Computed values

BiSbTe3 in No. 160 by r2SCAN+rVV10 → mean Bi on-site force constant 72 N/m, mean Sb on-site force constant 65 N/m, mean Te on-site force constant 66 N/m
Y3BiO6 in Cmc21, electrons by r2SCAN with spin–orbit coupling → thermopower at 600 K for a doping level of 1e+18 cm⁻³ -603 uV/K, thermopower at 600 K for a doping level of 1e+19 cm⁻³ -406 uV/K, thermopower at 600 K for a doping level of 1e+20 cm⁻³ -216 uV/K, thermopower at 600 K for a doping level of 1e+21 cm⁻³ -73 uV/K